seventh transition state in the aqueous cleavage of the Si-N bond of Si(NH2)3-NHSi(OH)3 (a cluster model of silicon nitride) by HF with H3O⁺, 3 further explicit waters, etchant at 1 mol/L, its parts already together, associative path; at this point: Si-N breaks | B3LYP-D4/C-PCM | internuclear distance of the scissile Si–N bond to the leaving group 2.802 Å | unsigned wavenumber of the imaginary mode 82 cm⁻¹
intermediate in the aqueous cleavage of the Si-N bond of Si(OH)3-NH2 (a cluster model of silicon nitride) by HF, 2 further explicit waters, etchant at 1 mol/L, associative path; at this point: adduct | B3LYP-D4/C-PCM | internuclear distance of the scissile Si–N bond to the leaving group 1.953 Å | new Si–F bond length 1.735 Å | entering group–reaction centre–leaving group bond angle 178 deg
intermediate 2 of Si(NHSiH3)2(NH2)-NHSiH3 + H2O (Si–N scission, NH3-assisted, aqueous, silicon nitride cluster model), 3 further explicit waters, etchant at 1 mol/L, associative path; at this point: adduct | B3LYP-D4/C-PCM | internuclear distance of the scissile Si–N bond to the leaving group 1.765 Å | new Si–O bond length 1.749 Å | entering group–reaction centre–leaving group bond angle 94 deg
TS3 (Si–N bond cleavage by HF, Si nitride model cluster SiF3-NHSiH3, aqueous phase), 4 further explicit waters, etchant at 1 mol/L, associative path; at this point: Si-O forms | B3LYP-D4/C-PCM | internuclear distance of the scissile Si–N bond to the leaving group 1.925 Å | unsigned wavenumber of the imaginary mode 81 cm⁻¹ | silicon–oxygen separation along the forming bond 3.116 Å | angle θ between the incipient bond and the bond to the leaving group (LG) 94 deg